α-quartz SiO2(10-10) with 7.6 vicinal silanols per nm², etch step (*O)2SiF2 + H2O(g) → (*O)SiF2(OH) + *OH (H2O breaking the Si-O back bond; once the site has reacted with 1 HF), 1.31 nm² supercell
functional: transition-state theory on rev-vdW-DF2//r2SCAN+rVV10
remark: r2SCAN+rVV10 missed its lab check on barriers; a higher saddle may lie on the way
log10 of the reaction rate per free site in s⁻¹ from the gas phase at 1 Torr and 25 °C: -7.0
log10 of the reaction rate per free site in s⁻¹ from the gas phase at 1 Torr and 250 °C: -3.4
log10 of the reaction rate per free site in s⁻¹ from the gas phase at 1 Torr and 600 °C: -1.4
log10(k/s⁻¹) for barrier crossing from the adsorbed state at 25 °C: -6.9
log10(k/s⁻¹) for barrier crossing from the adsorbed state at 250 °C: 1.1
log10(k/s⁻¹) for barrier crossing from the adsorbed state at 600 °C: 5.3